DFT results

At the AM05 level, CuNiGe4 (space group R-3m, #166) shows a mean atomic volume of 16.0 Å3/atom. At the optB86b-vdW level, Mo6Ge2P (space group P-62m) shows a DOS near EF (about ±0.2 eV) of 0.808 states/eV per atom. At the HSE06 level, CdSc2SeTe3 (space group P1) shows a calculated band gap of 2.26 eV. At the HSE06 level, Ru2RhPt (space group P2/m, #10) (remark: doubtful: the average over energy may be far from the value at the Fermi level itself, and can even change the other way) shows a DOS near EF (about ±0.2 eV) of 0.886 states/eV per atom. According to rigid-ion Morse (force field), ordered Sr0.5Ca0.5TiO3 (space group Imm2, #44) has a wavenumber of the lowest-lying optical phonon at the Brillouin zone centre (negative if imaginary) of 29.87 cm-1. According to rVV10, Bi3SbSeTe5 (space group Cm, #8) has a bulk modulus K of 34 GPa. According to PBEsol, Au5Sn (space group C2/m, #12) (remark: without LO-TO splitting) has a highest optical phonon frequency at Γ of 139 cm-1. At the r2SCAN+D3(BJ) level, AuAlSeS (space group Pma2, #28) shows an effective mass of electrons of 0.43 m0.